triclinic SnHf3Sr4O12 (space group P-1), Sn_{Hf} defect, 1a site at x = 0, y = 0, z = 0, growth conditions giving the lowest defect formation energy; r2SCAN with HSE06 band edges (remark: further charges may be stable); defect formation energy with EF halfway between the VBM and CBM 0.00 eV
HgCd2O3 (space group R-3m), O vacancy, site 3b at 0 0 0.5, in equilibrium with the phases into which the crystal would decompose; r2SCAN with HSE06 band edges (remark: further charges may be stable); defect formation energy with EF halfway between the VBM and CBM 0.21 eV